Compound; Symmetry; System; Functional; Remark; Result
GeSnTe (48.9% Ge); No. 225; random solid solution; r2SCAN+rVV10; The cell didn't keep the structure that is given, since the atoms of one kind of site moved 0.14 Å together, so its values are those of a distorted form; "mean Ge–Te bond distance in the given structure 3.07 Å; mean Sn–Te bond distance in the given structure 3.15 Å"
arsenopyrite-type RhP2; P21/c; interstitial H; r2SCAN with HSE06 band edges; further charges may be stable; "ε(1+/1−) − Ev 0.64 eV; Ec − ε(1+/1−) 0.19 eV"